According to HSE06, amorphous Si59Sr35Al6 oxide (remark: a learned potential made the glass) has a calculated band gap including tail states of 5.252 eV.
According to HSE06, non-crystalline silicon aluminum magnesium oxide (Si0.58Al0.23Mg0.19O1.695) (remark: a learned potential made the glass) has a calculated band gap including tail states of 5.769 eV.